Calculated properties

amorphous SiO2 with 4.1 OH per nm², reaction O-H* + PCl3 → O-PCl2* + HCl, 1.45 nm² cell by optB88-vdW//r2SCAN+rVV10 (remark: r2SCAN+rVV10 missed its lab check on barriers; one patch of a glass that a learned potential made; the slab has a lower form) → reaction barrier from the adsorbed state 1.42 eV, ETS − E(separated reactants) 0.60 eV